First-principles data

Task: estimate the r²SCAN result for Zr4AlC2P [P-6m2].
Answer: L* 73, a* (CIELAB colour) 1, b* 0.00 and CIELAB chroma 1